Compound; Symmetry; Theory; Calculated minimum direct band gap [eV]
NH3F; R-3m; HSE06; 8.76